{"formula": "Ba2Sr(BO3)2", "sg": "C2/m", "case": "(001) surface", "xc": "r²SCAN", "surface energy [J/m²]": 0.45}
{"formula": "monoclinic Sn5Se6", "sg": "C2/m, no. 12", "case": "(001) face", "xc": "r2SCAN+rVV10", "surface energy [J/m²]": 0.33}
{"formula": "monoclinic LiV2N3", "sg": "C2/m, no. 12", "case": "(10-1) face", "xc": "r²SCAN", "surface energy [J/m²]": 0.78}
{"formula": "Fe13Ge2", "sg": "C2/m", "case": "(20-3) surface", "xc": "r²SCAN", "surface energy [J/m²]": 2.27}
{"formula": "orthorhombic Hf2ZrN4", "sg": "Pnma, no. 62", "case": "(302) face", "xc": "r2SCAN+rVV10", "surface energy [J/m²]": 2.19}
{"formula": "monoclinic SF6", "sg": "C2/m, no. 12", "case": "(100) face", "xc": "r2SCAN+rVV10", "surface energy [J/m²]": 0.12}
{"formula": "ScNiSi3", "sg": "Cmmm", "case": "(131) surface, no spin", "xc": "r²SCAN", "surface energy [J/m²]": 1.43}
{"formula": "Ni3(O2)4", "sg": "R-3", "case": "(01-12) surface", "xc": "r²SCAN", "surface energy [J/m²]": 0.72}
{"formula": "antifluorite Na2S", "sg": "Fm-3m, no. 225", "case": "(110) face", "xc": "r2SCAN+rVV10", "surface energy [J/m²]": 0.48}
{"formula": "rhombohedral CdAlSbS", "sg": "R3m, no. 160", "case": "(01-15) face", "xc": "r2SCAN+rVV10", "remark": "may be polar", "surface energy [J/m²]": 0.79}
{"formula": "tetragonal Sc5Te4", "sg": "I4/m, no. 87", "case": "(120) face", "xc": "r²SCAN", "surface energy [J/m²]": 0.45}
{"formula": "rhombohedral Ga2Hf5N3", "sg": "R-3m, no. 166", "case": "(01-12) face", "xc": "r²SCAN", "surface energy [J/m²]": 1.69}
{"formula": "orthorhombic Mn2CoGe", "sg": "Imm2, no. 44", "case": "(100) face", "xc": "r²SCAN", "surface energy [J/m²]": 1.58}
{"formula": "ZrWTc2", "sg": "Fm-3m", "case": "(110) surface", "xc": "r²SCAN", "surface energy [J/m²]": 2.77}
{"formula": "hexagonal Zr5AgSn3", "sg": "P63/mcm, no. 193", "case": "(0001) face", "xc": "r²SCAN", "surface energy [J/m²]": 1.54}
{"formula": "Bi3AlSb2O11", "sg": "Pc", "case": "(10-1) surface", "xc": "r²SCAN", "surface energy [J/m²]": 1.05}